With r²SCAN, we obtain for Ta₂Pt₃S₈ in Pbam a m*_DOS (electrons) of 1.1 m₀, an effective conduction band density of states (300 K) of 3.1e+19 cm⁻³, a spacing of the two lowest CBs of 0.00 eV, a m_h of 1.3 m₀, a density-of-states mass m_d* for holes of 2.2 m₀ and an effective density of states in the valence band at room temperature of 8e+19 cm⁻³.
Calculations on Ca2Ni4InSb3 in P-4m2 with r²SCAN yield a spectral extent of optical hyperbolicity of 0.00 eV and a ⟨ε_2^inter⟩ (800–2500 nm) of 22.
Calculations on CaMgGa3 in I-4m2 with r²SCAN yield a density of states at the Fermi level of 0.21 per eV per atom.
Calculations on FeRh₆Zn in P4/mmm with r²SCAN (remark: metallic, and in good metals electrons carry most of the heat) yield a K/G of 2.54, a v_l of 5.65 km s⁻¹, a transverse sound velocity of 2.87 km s⁻¹, a Debye velocity of 3.22 km s⁻¹, a Debye characteristic temperature of 402 K and a minimum lattice thermal conductivity κ_min of 1.1 W/mK.
With r²SCAN, we obtain for Ru₃Rh₆Pt₂ in P1̄ an average Bader charge of Ru of 0.25 e, an average Bader charge of Rh of -0.01 e and an average Bader charge of Pt of -0.36 e.
Calculations on HfSiTe₄ in Cmc2₁ with HSE06 yield a calculated minimum direct band gap of 0.90 eV, a bandgap calculated with spin–orbit coupling (SOC) of 0.74 eV and a calculated minimum direct band gap with spin-orbit coupling of 0.80 eV.
Calculations on LaSc₂Ag in P4mm with r²SCAN yield an average Bader volume of La of 30.2 Å^3, an average Bader volume of Sc of 20.8 Å^3 and an average Bader volume of Ag of 29.7 Å^3.
With r²SCAN shifted to the HSE06 gap, we obtain for BaSr₄Co₂N₄ in P4/ncc a refractive index extrapolated to infinite wavelength of 2.58, an electronic contribution to the dielectric constant of 6.64, a n at 589 nm of 2.53, a birefringence Δn at long wavelengths of 0.046, a birefringence at a wavelength of 589 nm of 0.256 and a direct absorption edge (α = 1 μm⁻¹) of 1.39 eV.
Calculations on C₁₀H₆AgNO₂ in C2/c with r²SCAN+rVV10 yield a K/G of 3.02, a v_l of 3.71 km s⁻¹, a transverse sound velocity of 1.78 km s⁻¹, a Debye velocity of 2.00 km s⁻¹, a Debye characteristic temperature of 277 K and a minimum lattice thermal conductivity κ_min of 0.87 W/mK.
With r²SCAN, we obtain for hafnium silicon selenide (HfSiSe) in P4/nmm a Hf 5d contribution to N(E_F) in states per eV per Hf atom of 0.28, a Si 3p contribution to N(E_F) in states per eV per Si atom of 0.11 and a Se 4p contribution to N(E_F) in states per eV per Se atom of 0.069.
With r²SCAN, we obtain for TiMn₂Pt₉ in P4/mmm a DOS(E_F) (with SOC) of 0.79 per eV per atom and a SOC-corrected cohesive energy of 5.43 eV per atom.
Calculations on Cs₃SI in Pnma with r²SCAN+rVV10 yield an energy above the ground-state hull of 35 meV/atom, an E_coh per atom of 2.83 eV per atom, a ρ of 3.88 g/cm³ and a SOC-corrected formation energy of -1.449 eV per atom.
With HSE06, we obtain for Ca3Ta2O8 in I41/a a calculated bandgap of 5.86 eV.
With r²SCAN+rVV10, we obtain for C₃H₅N₁₃O₂ in C2/c a minimum H–N interatomic distance of 1.01 Å, a minimum H–O interatomic distance of 1.21 Å, a NN N–N separation of 1.27 Å, a minimum C–N interatomic distance of 1.31 Å and a minimum O–N interatomic distance of 1.31 Å.
With r²SCAN, we obtain for CaRh₄Sb₂ in P4₂/mnm an intensity reflection coefficient at 450 nm of 54 %, an intensity reflection coefficient at 550 nm of 60 %, an intensity reflection coefficient at 633 nm of 64 % and an intensity reflection coefficient at 650 nm of 63 %.
Calculations on ordered LiTa₀.₂₅Nb₀.₇₅O₃ in R3 with r²SCAN yield an ab-plane effective electron mass of 2.9 m₀ and an electron effective mass along c of 1.5 m₀.
With r²SCAN+U, we obtain for LiNbO3-type lead nickelate a net magnetization of 0.00 Bohr magnetons per atom.
Calculations on TiVRuSn in F4̄3m with r²SCAN yield an interband contribution to ε_2 at 0.5 eV of 0.00, an interband contribution to ε_2 at 0.75 eV of 0.01, an interband contribution to ε_2 at 1 eV of 0.75, an interband contribution to ε_2 at 1.25 eV of 2.0, an interband contribution to ε_2 at 1.5 eV of 7.7 and an interband contribution to ε_2 at 2 eV of 23.
Calculations on AgAlSeS in I2₁2₁2₁ with r²SCAN yield a dE_g/dP of 50.8 meV/GPa, a calculated dE_g/d ln V of -3.20 eV, a calculated volume deformation potential of the minimum direct band gap of -3.40 eV and a hydrostatic bulk modulus of 62.9 GPa.
Calculations on Y₂Ni₄Ga₃Ge in P4̄m2 with r²SCAN yield an Y-site V_zz of 2.68 ×10²¹ V/m², an Y-site field-gradient asymmetry parameter of 0.56, a Ge-site V_zz of -5.42 ×10²¹ V/m², a Ge-site field-gradient asymmetry parameter of 0.00, a magnitude of e²qQ/h at the Ge site of 25.7 MHz and a position of the highest-frequency peak in the germanium NQR spectrum of 4.28 MHz.
With r²SCAN, we obtain for Ti₃WC₄ in R3̄m a bulk modulus B of 293 GPa.
With r²SCAN, we obtain for Ca₂Pd₆Ge in P3̄m1 a Ca 3d contribution to N(E_F) in states per eV per Ca atom of 0.17, a Pd 4d contribution to N(E_F) in states per eV per Pd atom of 0.14, a Ge 4s contribution to N(E_F) in states per eV per Ge atom of 0.065 and a Ge 4p contribution to N(E_F) in states per eV per Ge atom of 0.34.
Calculations on Sr₂Rh₅As₄ in Fmmm with r²SCAN yield a spectral extent of optical hyperbolicity of 0.00 eV and a ⟨ε_2^inter⟩ (800–2500 nm) of 33.
With r²SCAN, we obtain for Pt₂CuGa in P4/mmm a DOS(E_F) (with SOC) of 0.21 per eV per atom.